{"formula": "TaSiC₂", "sg": "P6̄m2", "xc": "DFT (r2SCAN)", "volume [Å³ per atom]": 12}
{"formula": "CSi₅", "sg": "I4̄m2", "xc": "DFT (LDA)", "remark": "doubtful", "density of states within about 0.2 eV of the Fermi level [states/eV per atom]": 0.050}
{"formula": "half-Heusler TiCoAs", "xc": "WC", "mean electron mass [electron masses]": 2.75}
{"formula": "O3-sodium cobalt oxide", "case": "under biaxial strain of +1% in the (0001) plane, other dimensions fixed", "xc": "DFT (LDA)", "remark": "doubtful", "hole mass (harmonic mean over directions) [m_e]": 4.714}